Calculated properties

| Crystal | Space group | System | Theory | Remark | Theoretical band gap [eV] | lab value |
|---|---|---|---|---|---|---|
| C7H4NiO2S7 | C2/c | - | optB88-vdW+U | - | 0.5 | - |
| NbHfSrNaO<sub>6</sub> | F-43m | +3% biaxial strain in the (001) plane | LAK | - | 2.8 | - |
| SnCd<sub>4</sub>Se<sub>5</sub> | I-4 | on the lattice of Cd4ZnSe5 | mBJ | - | 1.9 | - |
| Al<sub>2</sub>Ga<sub>2</sub>Yb | I4/mmm | - | hybrid DFT (HSE06) | 4f levels left out | 0.0 | - |
| ordered AlSb<sub>0.5</sub>P<sub>0.5</sub> | I-42d | at 1 GPa | hybrid DFT (HSE06) | - | 1.4 | - |
| ZnIr<sub>3</sub>V<sub>2</sub> | P4/mmm | at 4.5 GPa | DFT (LDA) | - | 0.0 | - |
| Nb2WGe2 | P4/mbm | - | HSEsol | - | 0.0 | - |
| Hg<sub>2</sub>CdS<sub>2</sub>Se | Cmc2<sub>1</sub> | at 1.5 GPa | hybrid DFT (HSE06) | - | 0.9 | - |
| Cd<sub>2</sub>MgTe<sub>3</sub> | Imm2 | - | hybrid DFT (HSE06) | - | 2.2 | - |
| GeSe2 | Fdd2 | - | DFT (LDA) | - | 1.4 | GeSe2 (amorphous, glass): optical gap 2.24 eV (approximate) |
| Ar | Fm-3m | at 4 GPa | PBEsol0 | - | 11.4 | Ar (solid, Fm-3m) at ambient pressure: band gap 14.16 eV |
| CoMn<sub>3</sub>W<sub>2</sub> | R-3m | - | DFT (LDA) | - | 0.0 | - |